Calculated properties

At the PBEsol on HSE06 geometries level, the (Hf(Al)–N(O)) defect complex in theta-Al₂O₃ (charge -1, spin 1/2, on the Al site with 6 O at a mean 1.93 Å and the O site with 4 Al at a mean 1.93 Å, about Cs symmetry, nucleus: Al with 6 O at 1.83 to 2.02 Å, 4.44 Å from the atom with the most spin) shows a ²⁷Al CQ of -4.88 MHz and a Voronoi spin population of the atom of 0.010 electrons. At the r2SCAN on HSE06 geometries level, the (Hf(Al)–V(N)) defect complex in AlN (charge 0, spin 1, about Cs symmetry, nucleus: Al with 4 N at 1.89 to 1.93 Å, 4.82 Å from the atom with the most spin) shows a ²⁷Al CQ of 3.89 MHz and a Voronoi spin population of the atom of 0.008 electrons.